With DFT (PBEsol), we obtain for indium atoms randomly occupying silicon lattice sites in cubic CoSi2 [Fm-3m] (12.1 defects per 100 lattice sites, i.e. 18% of the Si sublattice) a N(EF) of 0.41 states/(eV atom).

Calculations on randomly placed Mo atoms on Zr sites in ZrN [Fm-3m] (2.9 per 100 lattice sites, or 6% of the Zr sites) with LDA on PBEsol geometries yield a N(EF) of 0.32 states/(eV atom).

Calculations on a freestanding [0001]-oriented nanowire, 0.65 nm in diameter, of hexagonal Re [P63/mmc] (10-atom repeat unit) with RPBE on rescaled r2SCAN geometries yield a N(EF) of 0.889 states/(eV atom).

With LDA on PBEsol geometries, we obtain for Ti60N15O25 (amorphous) (melt-and-quench method) (remark: a learned potential made the glass) a DOS at the Fermi level of 0.66 states/(eV atom).

Calculations on a free-standing 1.1 nm thick (001) film of ZrSi2 [Cmcm] (6 atomic layers) with RPBE on rescaled r2SCAN geometries yield a N(EF) of 0.249 states/(eV atom).

With DFT (PBEsol), we obtain for ruthenium atoms randomly occupying aluminum lattice sites in cubic RuAl [Pm-3m] (starting from ferromagnetic order, with defects on 12% of aluminum positions, or 6.1 out of 100 sites in the crystal) a N(EF) of 0.75 states/(eV atom).

Calculations on a free-standing 0.87 nm diameter [110] nanowire of Co [Fm-3m] (14 atoms per repeat) with RPBE on rescaled PBEsol geometries (remark: a lower magnetic state may have been missed) yield a N(EF) of 0.838 states/(eV atom).

With LDA on PBEsol geometries, we obtain for site-exchange disorder in cubic CoAl [Pm-3m] (LRO parameter η = 0.91 (η = 1 perfectly ordered, η = 0 random), spins initialized parallel) (remark: from only two cells; a cell was relaxed with other moments than it ended with) a N(EF) of 0.63 states/(eV atom) and a total energy per atom referenced to the perfect lattice of 0.091 eV atom⁻¹.

With RPBE on rescaled r2SCAN geometries, we obtain for a substrate-free layer, 1.08 nm thick, parallel to the (0001) plane of hexagonal Os [P63/mmc] (5 atomic layers thick, top surface covered by an ordered nitrogen overlayer at 7.7 atoms nm⁻²) a DOS at EF per conductor atom of 0.850 states/(eV atom).

With PBEsol on rescaled r2SCAN geometries, we obtain for a substrate-free layer, 1.96 nm thick, parallel to the (0001) plane of trigonal Ta2N [P-3m1] (12 atomic planes, both surfaces ending in Ta 1.26 Å above the adjacent N plane as cut) a N(EF) of 0.514 states/(eV atom).

Calculations on Ir65Ti35 (amorphous) (melt-and-quench method) with LDA on PBEsol geometries (remark: a learned potential made the glass) yield a DOS at the Fermi level of 0.72 states/(eV atom).

With r2SCAN meta-GGA, we obtain for a free-standing 3.08 nm thick (001) film of Pt2Si [I4/mmm] (21 atomic layers, both faces Si-terminated) a N(EF) of 0.215 states/(eV atom).

With PBEsol on rescaled r2SCAN geometries, we obtain for a free-standing 0.58 nm diameter [0001] nanowire of Ti [P63/mmc] (7 atoms per repeat) (remark: partly reconstructed from the ideal cut; a lower magnetic state may have been missed) a N(EF) of 1.49 states/(eV atom).

Calculations on randomly placed As atoms on Ir sites in Ir [Fm-3m] (2.9 per 100 lattice sites) with LDA on PBEsol geometries yield a N(EF) of 0.91 states/(eV atom).

Calculations on Ti60Si15O25 (amorphous) (melt-and-quench method) with LDA on PBEsol geometries (remark: a learned potential made the glass) yield a DOS at the Fermi level of 0.73 states/(eV atom).

Calculations on a freestanding [100]-oriented nanowire, 0.64 nm in diameter, of orthorhombic PdSi [Pnma] (12-atom Pd6Si6 repeat unit) with RPBE on rescaled r2SCAN geometries yield a broadened density of states at the Fermi level (EF in the band gap) of 0.534 states/(eV atom).